Task: estimate the DFT (LDA) result for a 2D form of BiGeInTe4 (remark: doubtful).
Answer: ionisation energy 5.4 eV